Computed values

monoclinic In₂GaAl₂Sb₅ (Cm) by PBEsol (remark: doubtful: it includes the strain energy of another functional's geometry) => E_mix (ref. In₃Al₂Sb₅ and Ga₃Al₂Sb₅, both Imm2) 2.527 meV per atom